ordered In0.5Ga0.5O (R-3m, rhombohedral), (10-10) surface, t_film = 3.5 Å / HISS (remark: doubtful) / work function 5.45 eV
ZrNi4P2 (P42/mnm, tetragonal), (001) surface, t_film = 7.1 Å / r2SCAN / work function 4.52 eV
Ti3Nb3Ge2Si (P-62m, hexagonal), (10-10) surface, t_film = 17.7 Å / HSE06 / work function 4.07 eV
TaZn3 (P63/mmc, hexagonal), (0001) surface, t_film = 20.0 Å / PBEsol / work function 4.30 eV
Au4AgSn, (010) surface slab, thickness: approx. 13 Å, indexing: ordered cell, substitution: In for outermost Au / PBEsol / work function 3.89 eV
YScPt (P-62m), (10-10) surface, 6.1 Å film / r2SCAN / work function 2.98 eV
Ba2CoN2 (I4/mmm), (001) surface, 12.7 Å film / r2SCAN (remark: doubtful) / work function 1.51 eV
HfCrN (P4/nmm, tetragonal), (100) surface, t_film = 6.2 Å / r2SCAN (remark: doubtful) / work function 3.79 eV
MnGe2 (I4/mcm), (100) surface, 11.7 Å film / r²SCAN+rVV10 / work function 4.70 eV
TaRuRhGe, (100) surface slab, thickness ≈ 8 Å, Ir substituted for the outermost Rh / vdW-DF-C09 / work function 4.55 eV
CaPt2AlSi (P4/nmm, tetragonal), (100) surface, t_film = 8.3 Å / HSE12 / work function 3.97 eV
PtAg2Cu3 (R3m), (11-20) surface, 5.4 Å film / HSE06 / work function 4.31 eV